Calculated properties

The Ti_{Hf} defect in ordered Hf0.5Zr0.5O2 (Pc, no. 7) (net spin 2 μB at charge +2 and 1 μB at charge +1) was studied in HISS + one-dimensional multiphonon theory with HSE06 coupling (remark: the same atoms are lower as another defect; the host also self-traps holes; such values missed their lab check badly, and real capture can be far faster), where its hole capture cross-section σ_p at 300 K via direct multiphonon emission, defect charge q = +1 before capture equals 9.4e-17 cm².